Simulation summary

formula, space group, method, result
MgCu2VTe4, I-42m, PET-OMat-S (machine-learned potential), G_H 11.61 GPa; VRH Young's modulus 32.16 GPa; single-crystal elastic constant C11 57.98 GPa; single-crystal elastic constant C12 41.27 GPa; single-crystal elastic constant C13 41.38 GPa; single-crystal elastic constant C33 55.91 GPa
cesium hydrogen difluoride, R-3m, PBEsol, G_H 2.60 GPa; VRH Young's modulus 7.43 GPa; single-crystal elastic constant C11 23.01 GPa; single-crystal elastic constant C12 13.44 GPa; single-crystal elastic constant C13 14.22 GPa
Pb2CaSbBr2Cl, P4/mmm, PET-OMAD-S (machine-learned potential), G_H 13.94 GPa; VRH Young's modulus 36.70 GPa; single-crystal elastic constant C11 68.12 GPa; single-crystal elastic constant C12 21.62 GPa; single-crystal elastic constant C13 11.13 GPa; single-crystal elastic constant C33 76.03 GPa
Cs2K2OAt2, I4/mmm, SG4, G_H 4.48 GPa; VRH Young's modulus 11.60 GPa; single-crystal elastic constant C11 21.90 GPa; single-crystal elastic constant C12 10.02 GPa; single-crystal elastic constant C13 2.96 GPa
InAl3NSb3, R3m, SevenNet-0 (machine-learned potential), G_H 9.92 GPa; VRH Young's modulus 27.88 GPa; single-crystal elastic constant C11 66.20 GPa; single-crystal elastic constant C12 50.31 GPa; single-crystal elastic constant C13 35.31 GPa; single-crystal elastic constant C33 71.08 GPa
Ge5S3Se2, C2/m, PBEsol, G_H 49.56 GPa; VRH Young's modulus 119.9 GPa; polycrystalline Poisson's ratio ν (Hill average) 0.210; longitudinal wave velocity of the polycrystalline aggregate 5.132 km s⁻¹; transverse sound velocity v_t of the polycrystalline aggregate 3.110 km s⁻¹; θ_D from the mean sound velocity 376.9 K
InSiCN, P3m1, PET-OMat-S (machine-learned potential), G_H 106.4 GPa; VRH Young's modulus 260.2 GPa; single-crystal elastic constant C11 290.8 GPa; single-crystal elastic constant C12 82.81 GPa; single-crystal elastic constant C13 66.76 GPa; single-crystal elastic constant C33 405.6 GPa
RbIn2BiI6, R3, PET-MAD-S 1.6 (machine-learned potential), G_H 2.19 GPa; VRH Young's modulus 6.13 GPa; single-crystal elastic constant C11 11.44 GPa; single-crystal elastic constant C12 9.30 GPa; single-crystal elastic constant C13 8.97 GPa; single-crystal elastic constant C33 13.10 GPa
Fr2NbSeICl4, I4mm, PET-MAD-S 1.6 (machine-learned potential), G_H 7.65 GPa; VRH Young's modulus 19.58 GPa; single-crystal elastic constant C11 28.74 GPa; single-crystal elastic constant C12 11.35 GPa; single-crystal elastic constant C13 11.43 GPa; single-crystal elastic constant C33 14.99 GPa
LiC2N3, Cmcm, MACE-MPA-0+D3(BJ) (machine-learned potential), G_H 18.05 GPa; VRH Young's modulus 45.84 GPa; polycrystalline Poisson's ratio ν (Hill average) 0.270
Li2Lu2STe3, C2, PBEsol, G_H 5.89 GPa; VRH Young's modulus 16.45 GPa; polycrystalline Poisson's ratio ν (Hill average) 0.395; longitudinal wave velocity of the polycrystalline aggregate 2.571 km s⁻¹; transverse sound velocity v_t of the polycrystalline aggregate 1.071 km s⁻¹
Ti2VAu, Ama2, PET-OMAD-S (machine-learned potential), G_H 77.67 GPa; VRH Young's modulus 199.5 GPa; polycrystalline Poisson's ratio ν (Hill average) 0.284; longitudinal wave velocity of the polycrystalline aggregate 5.247 km s⁻¹; transverse sound velocity v_t of the polycrystalline aggregate 2.880 km s⁻¹; θ_D from the mean sound velocity 385.6 K